Q: What does DFT-PBEsol give for Sc3Cu2Zn (space group P4/mmm)?
A: The formation enthalpy is -0.31 eV atom⁻¹.

Task: estimate the DFT-r2SCAN result for Cu8In6Sn6Bi3Sb (space group Pm).
Answer: formation enthalpy 0.05 eV atom⁻¹

Q: What does r2SCAN+SOC give for Fr2BiF6 (space group P-3m1) (remark: doubtful: it includes the strain energy of another functional's geometry)?
A: The formation enthalpy is -2.55 eV atom⁻¹.

Task: estimate the DFT-r2SCAN result for TiRuIrAl (space group F-43m).
Answer: formation enthalpy -1.09 eV atom⁻¹

Q: What does DFT-r2SCAN give for Ag2InGa2Sn3 (space group C222)?
A: The formation enthalpy is 0.18 eV atom⁻¹.

Q: What does DFT-r2SCAN give for La4YGa5 (space group P4/mmm)?
A: The formation enthalpy is -0.64 eV atom⁻¹.

Task: estimate the DFT-HSE06 result for ordered GaP0.75Sb0.25 (space group I-42m) (remark: doubtful: it includes the strain energy of another functional's geometry).
Answer: formation enthalpy -0.41 eV atom⁻¹

Q: What does DFT-r2SCAN give for BaSrLa2F10 (space group I4/mmm)?
A: The formation enthalpy is -4.36 eV atom⁻¹.

Task: estimate the vdW-DF-cx result for RuOs3Te4Se4 (space group C2/m) (remark: doubtful: it includes the strain energy of another functional's geometry).
Answer: formation enthalpy 0.00 eV atom⁻¹

Task: estimate the r2SCAN+SOC result for Ba2As (space group Fm-3m) (remark: doubtful: it includes the strain energy of another functional's geometry).
Answer: formation enthalpy -1.11 eV atom⁻¹

In the lab, ReI3 (phase not stated) shows a formation enthalpy of -10 kJ/mol, or -0.0259 eV/atom (single crystal, 298 K).
Q: What does DFT-r2SCAN give for ReI3 (space group P21/m) (remark: doubtful: it includes the strain energy of another functional's geometry)?
A: The formation enthalpy is -0.28 eV atom⁻¹.

Task: estimate the optB88-vdW result for ordered NbSe0.75S1.25 (space group Cm) (remark: doubtful: it includes the strain energy of another functional's geometry).
Answer: formation enthalpy -1.08 eV atom⁻¹

Q: What does DFT-PBEsol give for HfZrSn (space group P-62m)?
A: The formation enthalpy is -0.48 eV atom⁻¹.

Q: What does SevenNet-l3i5 (machine-learned potential) give for RhGaO4 (space group I4_1md)?
A: The formation enthalpy is -1.02 eV atom⁻¹.

Task: estimate the PET-OMat-S (machine-learned potential) result for Ca2BiAs (space group P4/mmm).
Answer: formation enthalpy -0.82 eV atom⁻¹

Q: What does SevenNet-0 (machine-learned potential) give for TiPtNiZn (space group I-4m2) (remark: doubtful: it relaxed to a cell whose proportions differ from the given one's by over 8%)?
A: The formation enthalpy is -0.64 eV atom⁻¹.

Task: estimate the MACE-MPA-0 (machine-learned potential) result for ZnHgBa4Cu2O8 (space group I4/mmm).
Answer: formation enthalpy -1.81 eV atom⁻¹

Q: What does N12 give for Y6Rh5Cu (space group Cmmm) (remark: doubtful: it includes the strain energy of another functional's geometry)?
A: The formation enthalpy is -0.69 eV atom⁻¹.

In the lab, Ti8O15 (P-1) shows a formation enthalpy of -7105 kJ/mol, or -3.2017 eV/atom (298 K).
Q: What does DFT (LDA) give for Magnéli phase Ti8O15 (remark: doubtful: it includes the strain energy of another functional's geometry)?
A: The formation enthalpy is -3.48 eV atom⁻¹.

Q: What does DFT-r2SCAN give for SrNbNO2 (space group I4cm)?
A: The formation enthalpy is -2.59 eV atom⁻¹.

Q: What does MACE-MPA-0+D3(BJ) (machine-learned potential) give for ordered ZnSe0.5Te0.5 (space group Cm)?
A: The formation enthalpy is -0.52 eV atom⁻¹.

Task: estimate the DFT-r2SCAN result for Ca2LaYGa4Si2Ge2 (space group C2/m).
Answer: formation enthalpy -0.64 eV atom⁻¹

Task: estimate the DFT-HSE06 result for TaMoB (space group Cmcm) (remark: doubtful: it includes the strain energy of another functional's geometry).
Answer: formation enthalpy -0.65 eV atom⁻¹

Task: estimate the DFT-PBEsol result for Al4Ga3B3P8As2 (space group Cm) (remark: doubtful: it relaxed to a cell whose proportions differ from the given one's by over 8%).
Answer: formation enthalpy -0.25 eV atom⁻¹